Calculated properties

| Formula | System | Method | Work function [eV] |
|---|---|---|---|
| TiHf₃S₄Se₄ | Hf-site Nb (Nb_Hf) (site 2 of 3) in a sheet, substituted fraction x = 1/9 | N12 | 5.14 |
| TlYMg | thin (101̄0)-oriented layer, thickness of about 13 Å, with substitution of the outermost Tl by In | PBEsol | 3.45 |